Crystal	System	Theory	Remark	Result
Si(110) with hydrogen termination	reaction CH3(g) + H* → CH4(g) (abstraction by a radical) at a surface Si atom, computational cell spanning 1.25 nm^2	r2SCAN+rVV10	its k-points omit Γ, so the gap may be too wide	lowest unoccupied energy level of the product slab with respect to vacuum, without any gaseous by-product -3.86 eV
fluorine-terminated (0001) surface of α-quartz SiO2 (9.7 F atoms per nm²)	etch step (*O)SiF3 + HCl(g) → *OH + SiClF3(g) (HCl breaking the last Si-O back bond; once the site has reacted with 1 HF), lateral cell size: 1.44 nm²	HSE06-D3(BJ)//r2SCAN+rVV10	one edge is a state of the slab's back	vacuum-aligned lowest unoccupied level of the product slab, free of gaseous products -2.45 eV